{"compound": "Ga on Nb's site in amorphous Ni60Nb40", "system": "mean over sites", "method": "RPBE on r2SCAN geometries", "remark": "the same calculation in r2SCAN missed its lab check; a learned potential made the glass; only 1 site gave a value; sites were chosen for an easy hop of the host's atom", "activation energy of the vacancy hop relative to Nb's own (barrier difference less binding) [eV]": -0.40}